DFT results

Within DD-r2SCANH with spin-orbit coupling, RbTaS₂ (P6₃/mmc) is found to have a theoretical band gap of 1.23 eV.
β-KSiH₃ was studied in HSE06 hybrid DFT, where its theoretical band gap equals 2.83 eV.
Within HSE06 hybrid DFT, Au₂SiO₃ (Cmcm) is found to have a theoretical band gap of 2.38 eV.
Within HSE06 hybrid DFT, SiPN₃ (Pna2₁) is found to have a theoretical band gap of 5.75 eV.
RbCu3Se2 (C2/m) was studied in HSE06 hybrid DFT, where its theoretical band gap equals 1.05 eV.
Within HSE06 hybrid DFT, C₁₆H₂₀B₂N₂ (P1̄) is found to have a theoretical band gap of 2.53 eV.
Within HSE06 hybrid DFT, Tl₂CuCdScTe₄ (R3m) is found to have a theoretical band gap of 0.98 eV.
Sc4Ga2O9 (Cmc21) was studied in PBE0, where its theoretical band gap equals 6.11 eV.